DFT results

compound; space group; method; shear sound speed (polycrystalline) [km s⁻¹]; elastic Debye temperature θD [K]
triclinic Tl8S2TeSe; P-1; PET-MAD-S 1.6 (machine-learned potential); 1.064; 110.0
monoclinic BeZnS2; Cm; DFT (PBEsol); 3.684; 479.3